DFT results

A nanosheet of Ta2Mo2O11 (No. 166) (1L) was studied in HSE06@PBE, where its VBM depth below vacuum equals 9.79 eV.